{"compound": "Ta2Ni5Pd5", "space_group": "Pmmm", "system": "-2% [010] uniaxial strain", "method": "r2SCAN meta-GGA", "electronic DOS in a window of about ±0.4 eV centered on the Fermi energy [states/eV per atom]": 0.740, "E_strained − E_unstrained [meV atom⁻¹]": 2.913, "uniaxial stress σ (positive in tension) [GPa]": -3.406}
{"compound": "Hf2TiPd2Ni2Sb4", "space_group": "Pm", "method": "HSE06 hybrid DFT", "electronic DOS in a window of about ±0.4 eV centered on the Fermi energy [states/eV per atom]": 0.224}